Computed values

At the PBEsol level, SnSi in Imm2 shows a cell volume per atom of 29.5 Å^3/atom.
According to MACE-MPA-0 (machine-learned potential), TaNbN₂ in Imm2 has a min. optical phonon freq. at Γ (imag. as negative) of 178.5 1/cm.
At the LDA level, the (100) surface of InGa4As5 in Imm2 (6.2 Å film) shows a conduction band minimum below the vacuum level of 4.83 eV.
According to PBEsol, Sr₂HfSnO₆ in I4/m (remark: doubtful: the cell and its end members may not have kept one structure) has a mixing energy relative to SrSnO₃ and SrHfO₃ in the I4/mcm structure of -15.22 meV/atom.
At the PBEsol level, a neutral Al-on-P antisite (site 2 of 2) in Al3AsP2 in P3m1 (24-atom cell, from the pure elements) (remark: doubtful) shows an E_f of 3.89 eV.
According to rSCAN, a (110)-oriented surface of Ba₃Sr in Fm3̄m (13.7 Å film) has an electronic DOS in a window of about ±0.2 eV centered on the Fermi energy of 1.377 states/eV per atom.
At the LDA level, CoNiAs₂ in Pmma shows an electronic DOS in a window of about ±0.4 eV centered on the Fermi energy of 0.618 states/eV per atom.
At the PBEsol level, NbW₂SiGe₅ in Cm shows an E_form of -0.20 eV/atom.